Simulation summary

Compound, Space group, Case, Theory, Wire grid polarizer contrast ratio at 248 nm [dB], Wire-grid transmittance T at λ = 248 nm [%]
BaZnPb, P63/mmc, -, "Meep, on r²SCAN+rVV10", 23.5, 45
trirutile CrTa2O6, P42/mnm, -, "Meep, on r²SCAN with the gap of HSE06", 6.3, 80
Fe3Pd4Cu, P4/mmm, -, "Meep, on r²SCAN", 20.1, 45
ScPt6Sn, P4/mmm, -, "Meep, on r²SCAN", 27.1, 47
Rb2NiAuO4, Amm2, -, "Meep, on r²SCAN with the gap of HSE06", 4.2, 83
Ag2CuFeO4, P2/m, "gap: HSE06, wavelength: 248, period: 100, width: 30, height: 180", "Meep, on r²SCAN+U with the gap of HSE06", 64.4, 35
Ba4O3, R-3m, -, "Meep, on r²SCAN+rVV10", 12.2, 56
ScZr2N3, Immm, -, "Meep, on r²SCAN", 29.0, 46